reaction CH* → C* + H* on Mo/Si-terminated tetragonal MoSi2(110) by harmonic transition-state theory on rev-vdW-DF2 (remark: this method missed its lab check on barriers) -> log10 of the rate constant of the forward reaction in s⁻¹ at 200 °C -2.7, log10 of the rate constant of the forward reaction in s⁻¹ at 300 °C 0.1, log10 of the rate constant of the forward reaction in s⁻¹ at 400 °C 2.1, log10 kb (s⁻¹ per site, unit coverages) at 300 °C 6.1
dissociation of adsorbed Ru(C₂H₄) into Ru* and C₂H₄* on Ru(101̄1) by harmonic transition-state theory on r2SCAN+rVV10//rev-vdW-DF2 (remark: the same calculation in rev-vdW-DF2 missed its lab check on barriers; DFT didn't follow the whole path) -> log10 of the rate constant of the forward reaction in s⁻¹ at 200 °C 9.1, log10 of the rate constant of the forward reaction in s⁻¹ at 300 °C 9.5, log10 of the rate constant of the forward reaction in s⁻¹ at 400 °C 9.9, log10 kb (s⁻¹ per site, unit coverages) at 300 °C 8.9
reaction ZrCl4* → ZrCl3* + Cl* on Si-terminated ZrSi2(021) (axes c < a < b) by harmonic transition-state theory on r2SCAN+rVV10//rev-vdW-DF2 (remark: the same calculation in rev-vdW-DF2 missed its lab check on barriers; the barrier may be too low, as DFT didn't follow the whole path) -> log10 of the rate constant of the forward reaction in s⁻¹ at 200 °C 12.8, log10 of the rate constant of the forward reaction in s⁻¹ at 300 °C 12.9, log10 of the rate constant of the forward reaction in s⁻¹ at 400 °C 13.0, log10 kb (s⁻¹ per site, unit coverages) at 300 °C 5.5, log10 of the reaction probability per incident gas molecule at 300 °C 0.0
elementary step MoF₄* + * → MoF₃* + F* on Mo₃Si(110) with Si termination by harmonic transition-state theory on r2SCAN+rVV10//rev-vdW-DF2 (remark: the same calculation in rev-vdW-DF2 missed its lab check on barriers; a bond is so stretched that an adsorbate may be little more than its pieces) -> log10 of the rate constant of the forward reaction in s⁻¹ at 200 °C 11.1, log10 of the rate constant of the forward reaction in s⁻¹ at 300 °C 11.3, log10 of the rate constant of the forward reaction in s⁻¹ at 400 °C 11.5
surface reaction N(CH₃)₂_ads → CH₃NCH₂_ads + H_ads on CoAl(110), Al/Co termination by harmonic transition-state theory on r2SCAN+rVV10//rev-vdW-DF2 (remark: the same calculation in rev-vdW-DF2 missed its lab check on barriers; the slab's lower magnetic state isn't used) -> log10 of the rate constant of the forward reaction in s⁻¹ at 200 °C 11.1, log10 of the rate constant of the forward reaction in s⁻¹ at 300 °C 11.5, log10 of the rate constant of the forward reaction in s⁻¹ at 400 °C 11.8, log10 kb (s⁻¹ per site, unit coverages) at 300 °C 1.5
CHCC(a) → CHC(a) + C(a) on the molybdenum (111) surface by harmonic transition-state theory on rev-vdW-DF2 (remark: this method missed its lab check on barriers) -> log10 of the rate constant of the forward reaction in s⁻¹ at 200 °C 1.0, log10 of the rate constant of the forward reaction in s⁻¹ at 300 °C 3.1, log10 of the rate constant of the forward reaction in s⁻¹ at 400 °C 4.5, log10 kb (s⁻¹ per site, unit coverages) at 300 °C 1.0
*CH₃C(O)NCH + *O → *CH₃C(O)NC + *OH on Rh(111) by harmonic transition-state theory on RPBE//rev-vdW-DF2 -> log10 of the forward reaction rate per site in s⁻¹ at unit coverages and 200 °C -0.8, log10 of the forward reaction rate per site in s⁻¹ at unit coverages and 300 °C 1.8, log10 of the forward reaction rate per site in s⁻¹ at unit coverages and 400 °C 3.7, log10 kb (s⁻¹ per site, unit coverages) at 300 °C -1.3
the reaction SiH2F* → SiH2* + F* on Si-terminated NbSi2(10-12) by harmonic transition-state theory on rev-vdW-DF2 (remark: this method missed its lab check on barriers; the surface itself rearranges) -> log10 of the rate constant of the forward reaction in s⁻¹ at 200 °C 9.5, log10 of the rate constant of the forward reaction in s⁻¹ at 300 °C 10.0, log10 of the rate constant of the forward reaction in s⁻¹ at 400 °C 10.3, log10 kb (s⁻¹ per site, unit coverages) at 300 °C 8.7
CHNH(ads) → CNH(ads) + H(ads) on Si-terminated tetragonal WSi₂(112) by harmonic transition-state theory on rev-vdW-DF2 (remark: this method missed its lab check on barriers; the surface itself rearranges; the barrier may be too low, as DFT didn't follow the whole path) -> log10 of the rate constant of the forward reaction in s⁻¹ at 200 °C 2.6, log10 of the rate constant of the forward reaction in s⁻¹ at 300 °C 4.4, log10 of the rate constant of the forward reaction in s⁻¹ at 400 °C 5.7, log10 kb (s⁻¹ per site, unit coverages) at 300 °C 3.9
cleavage of Ir(CH₂CHCH₂)₂* into Ir(CH₂CHCH₂)* and CH₂CHCH₂* on IrSi(011) terminated by Si (axis convention b < a < c) by harmonic transition-state theory on r2SCAN+rVV10//rev-vdW-DF2 (remark: the same calculation in rev-vdW-DF2 missed its lab check on barriers; the barrier may be too low, as DFT didn't follow the whole path) -> log10 of the rate constant of the forward reaction in s⁻¹ at 200 °C 8.3, log10 of the rate constant of the forward reaction in s⁻¹ at 300 °C 9.3, log10 of the rate constant of the forward reaction in s⁻¹ at 400 °C 10.0, log10 kb (s⁻¹ per site, unit coverages) at 300 °C 2.3
the reaction CH3N(CH2)CH2C(CH3)(O)O* → CH3N(CH2)CH2* + CH3C(O)O* on Cu(111) by harmonic transition-state theory on rev-vdW-DF2 (remark: this method missed its lab check on barriers) -> log10 of the rate constant of the forward reaction in s⁻¹ at 200 °C 8.2, log10 of the rate constant of the forward reaction in s⁻¹ at 300 °C 9.3, log10 of the rate constant of the forward reaction in s⁻¹ at 400 °C 10.0, log10 kb (s⁻¹ per site, unit coverages) at 300 °C 3.0
reaction Ru(C6H6)(chd)* → Ru(cyclo[CH2CHCHCHCHCH])(C6H6)* + H* on Al-terminated RuAl(100), chd: 1,3-cyclohexadiene by harmonic transition-state theory on optB88-vdW//rev-vdW-DF2 (remark: the same calculation in rev-vdW-DF2 missed its lab check on barriers; the barrier may be too low, as DFT didn't follow the whole path) -> log10 of the rate constant of the forward reaction in s⁻¹ at 200 °C 4.9, log10 of the rate constant of the forward reaction in s⁻¹ at 300 °C 6.1, log10 of the rate constant of the forward reaction in s⁻¹ at 400 °C 6.9, log10 kb (s⁻¹ per site, unit coverages) at 300 °C -6.9, log10 of the reaction probability per incident gas molecule at 300 °C -5.0
the reaction Ti(CH3)(NH3)Cl3* → Ti(NH3)Cl3* + CH3* on N/Ti-terminated TiN(100) by harmonic transition-state theory on optB88-vdW//rev-vdW-DF2 (remark: the same calculation in rev-vdW-DF2 missed its lab check on barriers) -> log10 of the rate constant of the forward reaction in s⁻¹ at 200 °C -0.6, log10 of the rate constant of the forward reaction in s⁻¹ at 300 °C 1.8, log10 of the rate constant of the forward reaction in s⁻¹ at 400 °C 3.5, log10 kb (s⁻¹ per site, unit coverages) at 300 °C 6.4
reaction Ti(N(CH3)2)2Cl* → Ti(N(CH3)2)2* + Cl* on Si-terminated C49-TiSi2(021) (axes a < c < b) by harmonic transition-state theory on RPBE//rev-vdW-DF2 -> log10 of the rate constant of the forward reaction in s⁻¹ at 200 °C 10.7, log10 of the rate constant of the forward reaction in s⁻¹ at 300 °C 11.3, log10 of the rate constant of the forward reaction in s⁻¹ at 400 °C 11.7, log10 kb (s⁻¹ per site, unit coverages) at 300 °C 9.4
SiH₄* + I* → SiH₃* + HI* on Si-terminated TaSi₂(101̄2) by harmonic transition-state theory on rev-vdW-DF2 (remark: this method missed its lab check on barriers; the surface itself rearranges; the barrier may be far too high, as the path may not begin at the reactant's lowest pose) -> log10 of the forward reaction rate per site in s⁻¹ at unit coverages and 200 °C -1.9, log10 of the forward reaction rate per site in s⁻¹ at unit coverages and 300 °C 0.9, log10 of the forward reaction rate per site in s⁻¹ at unit coverages and 400 °C 2.9
surface reaction Hf(NH₂)I_ads → Hf(NH)I_ads + H_ads on HfN(100), Hf/N termination by harmonic transition-state theory on r2SCAN+rVV10//rev-vdW-DF2 (remark: the same calculation in rev-vdW-DF2 missed its lab check on barriers; the program warned about an electronic state; the barrier may be too low, as DFT didn't follow the whole path) -> log10 of the rate constant of the forward reaction in s⁻¹ at 200 °C 5.9, log10 of the rate constant of the forward reaction in s⁻¹ at 300 °C 7.1, log10 of the rate constant of the forward reaction in s⁻¹ at 400 °C 8.0, log10 kb (s⁻¹ per site, unit coverages) at 300 °C 0.7
CH₃NH₂* → CH₃* + NH₂* on Si-terminated RhSi(011) (MnP-type, b < a < c) by harmonic transition-state theory on r2SCAN+rVV10//rev-vdW-DF2 (remark: the same calculation in rev-vdW-DF2 missed its lab check on barriers) -> log10 of the rate constant of the forward reaction in s⁻¹ at 200 °C -6.1, log10 of the rate constant of the forward reaction in s⁻¹ at 300 °C -2.7, log10 of the rate constant of the forward reaction in s⁻¹ at 400 °C -0.3, log10 kb (s⁻¹ per site, unit coverages) at 300 °C -11.6, log10 of the reaction probability per incident gas molecule at 300 °C -5.9
the reaction AlH3Cl* → AlH3* + Cl* on Al/Ni-terminated NiAl(110) by harmonic transition-state theory on rev-vdW-DF2 (remark: this method missed its lab check on barriers; no saddle was found on the path) -> log10 of the rate constant of the forward reaction in s⁻¹ at 200 °C 7.0, log10 of the rate constant of the forward reaction in s⁻¹ at 300 °C 8.1, log10 of the rate constant of the forward reaction in s⁻¹ at 400 °C 8.9
bond scission of adsorbed CH₂CH₂OH that gives CH₂CHOH* and H* on tungsten (110) by harmonic transition-state theory on RPBE//rev-vdW-DF2 -> log10 of the rate constant of the forward reaction in s⁻¹ at 200 °C 8.9, log10 of the rate constant of the forward reaction in s⁻¹ at 300 °C 9.5, log10 of the rate constant of the forward reaction in s⁻¹ at 400 °C 10.0, log10 kb (s⁻¹ per site, unit coverages) at 300 °C 4.5
CoSi₂(111) surface reaction SiIN(C(CH₃)(NCH(CH₃)₂))(CH(CH₃)₂) → iPr-amd + SiI (Si termination, all species adsorbed), iPr-amd: N,N'-diisopropylacetamidinate by harmonic transition-state theory on RPBE//rev-vdW-DF2 -> log10 of the rate constant of the forward reaction in s⁻¹ at 200 °C -2.0, log10 of the rate constant of the forward reaction in s⁻¹ at 300 °C 0.5, log10 of the rate constant of the forward reaction in s⁻¹ at 400 °C 2.3, log10 kb (s⁻¹ per site, unit coverages) at 300 °C 1.3
surface reaction AlH(CH₃)Cl_ads → AlH(CH₃)_ads + Cl_ads on Al₃Sc(111), Al/Sc termination by harmonic transition-state theory on rev-vdW-DF2 (remark: this method missed its lab check on barriers) -> log10 of the rate constant of the forward reaction in s⁻¹ at 200 °C 12.1, log10 of the rate constant of the forward reaction in s⁻¹ at 300 °C 12.2, log10 of the rate constant of the forward reaction in s⁻¹ at 400 °C 12.2, log10 kb (s⁻¹ per site, unit coverages) at 300 °C 9.0, log10 of the reaction probability per incident gas molecule at 300 °C 0.0
C₆H₆* → cyclo[CCHCHCHCHCH]* + H* on the Ir(211) surface by harmonic transition-state theory on r2SCAN+rVV10//rev-vdW-DF2 (remark: the same calculation in rev-vdW-DF2 missed its lab check on barriers) -> log10 of the rate constant of the forward reaction in s⁻¹ at 200 °C 3.3, log10 of the rate constant of the forward reaction in s⁻¹ at 300 °C 5.1, log10 of the rate constant of the forward reaction in s⁻¹ at 400 °C 6.4, log10 kb (s⁻¹ per site, unit coverages) at 300 °C 2.9, log10 of the reaction probability per incident gas molecule at 300 °C 0.0
reaction AlH3(N(CH3)3)* → AlH3* + N(CH3)3* on Al-terminated γ-TiAl(110) by harmonic transition-state theory on RPBE//rev-vdW-DF2 -> log10 of the rate constant of the forward reaction in s⁻¹ at 200 °C 4.8, log10 of the rate constant of the forward reaction in s⁻¹ at 300 °C 6.3, log10 of the rate constant of the forward reaction in s⁻¹ at 400 °C 7.3, log10 kb (s⁻¹ per site, unit coverages) at 300 °C 7.4, log10 of the reaction probability per incident gas molecule at 300 °C -2.9
the reaction iPr-dad* → CH3CH(CH3)NCHCNCH(CH3)CH3* + H* on Si-terminated NiSi2(111), iPr-dad: 1,4-diisopropyl-1,4-diazabutadiene by harmonic transition-state theory on rev-vdW-DF2 (remark: this method missed its lab check on barriers) -> log10 of the rate constant of the forward reaction in s⁻¹ at 200 °C 2.0, log10 of the rate constant of the forward reaction in s⁻¹ at 300 °C 4.0, log10 of the rate constant of the forward reaction in s⁻¹ at 400 °C 5.3, log10 kb (s⁻¹ per site, unit coverages) at 300 °C 7.4, log10 of the reaction probability per incident gas molecule at 300 °C 0.0
the reaction PtCl2(CO)2* + SiCl3* → PtCl(CO)2* + SiCl4* on Si-terminated PtSi(011) (axes b < a < c) by harmonic transition-state theory on r2SCAN+rVV10//rev-vdW-DF2 (remark: the same calculation in rev-vdW-DF2 missed its lab check on barriers; a pose with a barely broken bond is lower; further bonds break past the saddle) -> log10 of the forward reaction rate per site in s⁻¹ at unit coverages and 200 °C 7.6, log10 of the forward reaction rate per site in s⁻¹ at unit coverages and 300 °C 8.5, log10 of the forward reaction rate per site in s⁻¹ at unit coverages and 400 °C 9.1
the reaction CH2C(CH)O* → CH2CO* + CH* on Ni(111) by harmonic transition-state theory on r2SCAN+rVV10//rev-vdW-DF2 (remark: the same calculation in rev-vdW-DF2 missed its lab check on barriers) -> log10 of the rate constant of the forward reaction in s⁻¹ at 200 °C 7.3, log10 of the rate constant of the forward reaction in s⁻¹ at 300 °C 8.4, log10 of the rate constant of the forward reaction in s⁻¹ at 400 °C 9.2, log10 kb (s⁻¹ per site, unit coverages) at 300 °C 7.5
elementary step Al(CH₃)₂Cl* + TaBr₅* → Al(CH₃)₂BrCl* + TaBr₄* on Al-terminated Al₃Ta(110) by harmonic transition-state theory on rev-vdW-DF2 (remark: this method missed its lab check on barriers; further bonds break past the saddle) -> log10 of the forward reaction rate per site in s⁻¹ at unit coverages and 200 °C 4.0, log10 of the forward reaction rate per site in s⁻¹ at unit coverages and 300 °C 5.5, log10 of the forward reaction rate per site in s⁻¹ at unit coverages and 400 °C 6.5, log10 kb (s⁻¹ per site, unit coverages) at 300 °C -3.2
the reaction dmap* → CH3N(CH3)CH2C(CH3)O* + H* on Ni/Si-terminated NiSi(010) (axes b < a < c), dmap: 1-dimethylamino-2-propoxide by harmonic transition-state theory on r2SCAN+rVV10//rev-vdW-DF2 (remark: the same calculation in rev-vdW-DF2 missed its lab check on barriers; the barrier may be too low, as DFT didn't follow the whole path) -> log10 of the rate constant of the forward reaction in s⁻¹ at 200 °C 2.7, log10 of the rate constant of the forward reaction in s⁻¹ at 300 °C 4.5, log10 of the rate constant of the forward reaction in s⁻¹ at 400 °C 5.7, log10 kb (s⁻¹ per site, unit coverages) at 300 °C 0.3